At the B3LYP-D4/C-PCM level, the first intermediate in the aqueous cleavage of the Ge-Ge bond of Ge(GeH3)(OH)F-GeH3 (a cluster model of germanium) by HF2⁻ (3 further explicit waters, etchant at 1 mol/L, associative path; at this point: adduct) shows a Ge–Ge distance to the leaving group of 2.440 Å.

At the DD-PBE0 on HSE06 geometries level, an interstitial N atom neighboring Zr on the Hf site in monoclinic hafnium oxide [P21/c] (charge 0, spin 1/2, about C1 symmetry, nucleus: Hf with 7 O at 2.09 to 2.29 Å and 1 N at 2.18 Å, 2.18 Å from the atom with the most spin) (remark: this charge is never the stable one) shows a Voronoi atomic spin population ρ of -0.002 electrons.

According to r2SCAN+rVV10, H2O2/α-cristobalite SiO2(101) with 4.9 F nm⁻² (intact molecule, surface coverage 0.61 nm^-2) (remark: not checked against measurements) has an adsorption energy (negative if bound) of -0.42 eV.

According to DFT (PBEsol), the band of the rock of CH2 bonded to C and Ru (mixed with the rock of CH3 bonded to C; twist of CH2 bonded to C and Ru; one mode per cell) at the reacting site after the step Ru(dmbd)(CO)3 → Ru(dmbd)(CO)2* + CO (dmbd = 2,3-dimethylbutadiene) on β-Si3N4(0001) with 6.0 NH2 and 6.0 NH per nm² (1.5 nm² cell) (remark: such values missed their lab check in r2SCAN+rVV10; the product may have lower forms) has a vibrational frequency in the harmonic approximation of 1159 1/cm.

According to r2SCAN with a full core hole, an O atom (neighbours In at 2.03 Å (which has 5 O), In at 2.13 Å (5 O), In at 2.20 Å (6 O); 2.76 Å from the defect) at an O vacancy (charge +2; the missing O was bonded to 1 In and 1 Ga; nearest metals In at 2.3 Å, Zn at 2.9 Å, Ga at 3.1 Å, In at 3.2 Å and In at 3.3 Å) in melt-quenched amorphous InGaZnO4 (quench rate 3 K/ps) (spectral broadening 1 eV, measured ZnO peak used as the energy calibration standard) (remark: such values missed their lab check; a learned potential made the glass; includes a lasting rearrangement of the glass) has an E_onset (O K-edge, σ = 0.25 Mb) of 530.17 eV, a normalized first moment of the O K-edge XAS spectrum over 528–548 eV of 538.05 eV, an O K-edge XAS peak position (1st of 5 peaks) of 530.6 eV, an O K-edge photoabsorption peak location (no. 2 of 5) of 533.0 eV, an oxygen K-edge NEXAFS peak position (3rd peak out of 5) of 536.3 eV and a location of the 4th of 5 maxima in the O K-edge absorption cross-section of 538.9 eV.

According to HSE06+D3(BJ)//r2SCAN+rVV10, an isolated Hf atom adsorbed on the clean α-Al2O3(0001) surface (remark: the same calculation in r2SCAN+rVV10 missed its lab check on metal adatoms; the adatom is metastable, as it's lower once it enters or rearranges the surface) has an energy change on adsorbing an isolated atom on the surface (negative if bound) of -4.503 eV.

At the DD-PBE0 on HSE06 geometries level, an O vacancy neighboring Sr on the Zr site in monoclinic zirconia [P21/c] (charge -1, spin 1/2, on the O site with 3 Zr at a mean 2.09 Å, about C1 symmetry, nucleus: Zr with 6 O at 2.07 to 2.18 Å, with the most spin) (remark: hardly checked against measurements for such a metal; the orbital term is left out, and may be large; the isotropic part lacks core polarization) shows a ⁹¹Zr anisotropic hyperfine coupling constant b (A∥ = a + 2b) of -15.0 MHz.

At the r2SCAN + harmonic transition-state theory level, O-vacancy defect near the interface between HfSiO4 and Si(001) (7.1 Å into the amorphous HfSiO4 from interface 1, the upper (001) face of Si against HfSiO4, total charge +1, reaction: H in the O vacancy → the vacancy + H on a nearby anion) (remark: one path at one site in one model; the products have a lower arrangement; only H's modes are counted; no tunnelling; not checked against measurements) shows a hydrogen/deuterium rate ratio of the back reaction at 125 °C of 5.0 and a hydrogen/deuterium rate ratio of the back reaction at 400 °C of 2.8.

At the rev-vdW-DF2 level, the Si2H6* → SiH3SiH2* + H* step on the (211) facet of Ir precovered with 1.6 hfac per nm² (1.82 nm² cell, hfac: hexafluoroacetylacetonate) (remark: this method missed its lab check on clean surfaces' barriers; any barrier to entering the layer is left out) shows a transition-state energy relative to the gas-phase reactant of -0.26 eV.

At the transition-state theory on PBEsol with r2SCAN+rVV10's prefactor level, one adsorbed tungsten atom at a step with a triangular microfacet (B type) on the (0001) surface of magnesium (remark: the same calculation in r2SCAN+rVV10 missed its lab check on barriers; the adatom is metastable, as it's lower once it enters or rearranges the surface; functionals disagree on its spin; the prefactor is assumed, and may be tenfold off; only a scale, as the barrier is under 3 kT) shows a hopping rate per path along the step edge, at its foot, at 250 °C of 1.3e+11 s⁻¹ and a hopping rate per path along the step edge, at its foot, at 400 °C of 2.1e+11 s⁻¹.

According to rev-vdW-DF2, the band of the wag of SiH2 bonded to two Ge (one mode per cell) at the reacting site before the step SiH2* → SiH* + H* (bridging neighbouring atoms of two dimers in one row (Ge and Ge)) on Ge-topped Si(001)-2×1 surface, otherwise adsorbate-free (cell area 2.4 nm²) (remark: not checked against measurements) has an IR intensity per cell with the field normal to the surface of 0.2 km/mol.

At the DFT (r2SCAN) level, Pt diffusion by exchange with a vacancy in Ta2AlC [P63/mmc] (on the Al sublattice, in a pair with one Al vacancy) (remark: not checked against measurements) shows a vacancy–solute binding energy, positive for attraction of -0.18 eV.

According to rev-vdW-DF2, the reaction Rh(acac)(CO)2* → Rh(CO)2* + acac* on Rh(211) precovered with 7.3 CO per nm² (1.78 nm² cell, acac: acetylacetonate) (remark: this method missed its lab check on clean surfaces' barriers; it binds differently on the clean surface) has a coverage-induced shift of the transition-state energy from its clean-surface value, both relative to the gas phase of 2.12 eV.

According to r2SCAN on HSE06 geometries, Zn on the In site neighboring Ge on the In site in c-indium oxide (charge +1, spin 1/2, on the In site with 6 O at a mean 2.18 Å and the In site with 6 O at a mean 2.19 Å, about C1 symmetry, nucleus: Zn with 5 O at 2.04 to 2.19 Å, part of the defect, 2.19 Å from the atom with the most spin) (remark: a lower, rearranged state exists; the isotropic part lacks core polarization) has an isotropic part of the zinc-67 hyperfine coupling of -44.2 MHz and a ⁶⁷Zn anisotropic hyperfine constant b (A∥ = a + 2b) of -5.32 MHz.